At the optB88-vdW//rev-vdW-DF2 level, SiHN(C(CH3)(NCH3))(CH3)_ad → SiN(C(CH3)(NCH3))(CH3)_ad + H_ad on CoSi2(111) (Si termination) (remark: not checked against measurements) shows a reaction energy for separately adsorbed reactants and products of -0.21 eV.
At the r²SCAN level, a Hf dopant on a Ti site in rutile TiO2 in P4_2/mnm shows a net atomic charge of Hf from Bader analysis, defect charge state 0 of 2.73 e.